First-principles data

## Ti-Pd-Pt compound TiPdPt₆ [C2/m, #12]
EAM (force field) results
remark: without LO-TO splitting
ω_max(Γ): 248 cm⁻¹